Calculated properties

- a free-standing (100) film of 6 cation layers cut from polar orthorhombic (Pca21) Hf0.5Zr0.5O2, polar axis c, Hf and Zr in alternate planes, 1×2 cell, bare, doped with 2 Dy for Hf and 1 O vacancy per 51 Å² cell, dopants in the second cation layer at the face with the lower vacuum level before doping: r2SCAN+rVV10 (remark: not checked against measurements; the doped film is only metastable) average effective coordination number (ECN) of dysprosium atoms 5.8, average nearest-neighbor bond length of Dy 2.231 Å, average Bader charge on the dysprosium atoms 2.08 e, d_min(Dy–Dy) 3.69 Å, closest Dy-to-O-vacancy distance 2.01 Å, change in bond vectors far from the dopant atoms (mean) 0.02 Å